First-principles data

Crystal & Symmetry & Case & Functional & Result \\
\hline
LuCu₂O₄ & #88 & Zn on the Cu site, substituted fraction x = 1/8 & MACE-MPA-0 (machine-learned potential) & substitution energy -1.1 eV \\
AgGa₃Al & #186 & - & PET-MAD-S 1.6 (machine-learned potential) & VRH shear modulus G 11.05 GPa; E_Hill 31.50 GPa; elastic stiffness c11 84.68 GPa; elastic stiffness c12 60.79 GPa; elastic stiffness c13 62.41 GPa; elastic stiffness c33 93.99 GPa \\